[r2SCAN] ZrTiAuIn in P4mm: mean imaginary part of the interband dielectric function from 800 to 2500 nm = 32
[r²SCAN+rVV10] Cu2Se (copper(I) selenide) in C2/m: mean imaginary part of the interband dielectric function from 800 to 2500 nm = 5.7
[r2SCAN] Ba2Au3SnGe4 in P-4m2: mean imaginary part of the interband dielectric function from 800 to 2500 nm = 39
[r2SCAN] RuAgSn4 in I4/mcm: mean imaginary part of the interband dielectric function from 800 to 2500 nm = 28